Calculated properties

Within HISS, orthorhombic Mn2GeSe4 [Cmmm, orthorhombic] (on the lattice of Mn2SnSe4) is found to have a maximum local spin moment of 4.640 μ_B.

Within optB88-vdW, rhombohedral SnSbSe3 [R-3, rhombohedral] is found to have an E_f of -0.28 eV atom⁻¹.

monoclinic Hg2ZnCdSeTe3 [Cm, monoclinic] was studied in r2SCAN, where its hole effective mass (harmonic mean over directions) equals 0.298 m0, its maximum zone-centre phonon frequency ω_max of the modelled cell equals 186.0 cm^-1 and its ΔH_mix relative to CdHg3SeTe3 (R3m) and CdZn3SeTe3 (R3m) equals 3.172 meV per atom.

cubic RhAu7 [Fm-3m, cubic] (on the lattice of Ir7Rh) was studied in WC, where its mean density of states in a window of roughly ±0.2 eV centred on E_F equals 0.446 states/eV per atom.

Within r²SCAN+rVV10, In2GaF5 [I4mm] (+2% uniaxial strain along [110], other dimensions held) (remark: without LO-TO splitting) is found to have a maximum zone-center phonon frequency (no LO-TO splitting) of 590 cm^-1.

Within r²SCAN+rVV10, monoclinic Pb3S2Se [C2/c, monoclinic] (remark: doubtful) is found to have a hole effective mass (harmonic mean over directions) of 0.135 m0.

monoclinic Bi3SbO2S4 [Cm, monoclinic] was studied in r²SCAN+D3(BJ)-ATM (remark: doubtful: it includes the strain energy of another functional's geometry), where its E_f equals -0.75 eV atom⁻¹.

ZrPbPtS6 [P3m1] was studied in r²SCAN+rVV10, where its hole effective mass (harmonic mean over directions) equals 1.923 m0.

Hf2CSe MAX phase was studied in BLYP, where its mean density of states in a window of roughly ±0.2 eV centred on E_F equals 0.198 states/eV per atom.

Within HSE06, orthorhombic Ta2TiC2 [Immm, orthorhombic] is found to have a mean atomic volume of 12.6 Å³/atom.

Within r2SCAN, tetragonal Ga2MgS4 [P-42m, tetragonal] (remark: without LO-TO splitting) is found to have a maximum zone-center phonon frequency (no LO-TO splitting) of 358 cm^-1.

Within WC, triclinic VRbOBr3Cl [P1, triclinic] (remark: doubtful: it includes the strain energy of another functional's geometry) is found to have an E_f of -1.49 eV atom⁻¹.

Within SevenNet-0 (machine-learned potential), Mg4Mn4SiGe3 [I4mm] is found to have a modulus of rigidity (Hill average) of 20.02 GPa, a VRH Young's modulus of 53.40 GPa, a maximum zone-centre phonon frequency ω_max of the modelled cell of 304.0 cm^-1, a ΔH_mix relative to MgMnSi (P4/nmm) and MgMnGe (P4/nmm) of 2.853 meV per atom, a ν (Hill average) of 0.334 and a longitudinal sound velocity v_l (polycrystalline) of 4.043 km/s.

cubic Ni4LaSr [F-43m, cubic] was studied in PBEsol, where its lowest zone-centre optic mode frequency (negative when imaginary) equals 112.8 cm^-1, its electron-phonon coupling constant λ equals 0.438 and its electronic MFP λ_e (T = 300 K) equals 3.502 nm.

cubic ZrSc3O [Pm-3m, cubic] (on the lattice of Y3ZrO) was studied in r2SCAN, where its mean nearest-neighbor separation equals 2.623 Å and its average Sc-site bond length (2 nearest neighbors) equals 2.422 Å.

orthorhombic ordered Sn0.5Si0.5O2 [Cmmm, orthorhombic] was studied in PET-OMAD-S (machine-learned potential), where its bulk modulus equals 238 GPa.

Within PBEsol+SOC, tetragonal MnRb2Cl5Br [I4mm, tetragonal] is found to have a maximum local spin moment of 2.906 μ_B and a highest atom-resolved orbital moment m_L in absolute value of 0.003 μ_B.

Within AM05, orthorhombic InMn2Hf3 [Cmmm, orthorhombic] is found to have a mean atomic volume of 17.1 Å³/atom.

hexagonal SnAgY [P-6m2, hexagonal] was studied in PBEsol, where its E_f equals -0.63 eV atom⁻¹.

Within PBEsol, orthorhombic AlBNP [Pmc21, orthorhombic] (+3% biaxial strain in the (001) plane) is found to have a strain-induced change in total energy of 20.05 meV per atom and a mean in-plane stress σ_∥ (positive = tensile) of 8.689 GPa.

Within PET-OMat-S+D3(BJ) (machine-learned potential), rhombohedral TiCl2 [R3m, rhombohedral] (remark: without LO-TO splitting) is found to have a maximum zone-center phonon frequency (no LO-TO splitting) of 393 cm^-1.

tetragonal CdCa2NSb [P4/mmm, tetragonal] was studied in PET-MAD-S 1.6 (machine-learned potential), where its E_f equals -0.90 eV atom⁻¹.

rhombohedral Co3RuZr2 [R-3m, rhombohedral] was studied in HSE06 (remark: doubtful: the cells may be in different spin or electronic states, so their differences needn't come from the stated change), where its lowest zone-centre optic mode frequency (negative when imaginary) equals 72.68 cm^-1.

rhombohedral IrAgS2 [R3m, rhombohedral] (on the lattice of KIrS2) was studied in GW (G0W0 from r²SCAN), where its calculated band gap E_g equals 0.56 eV.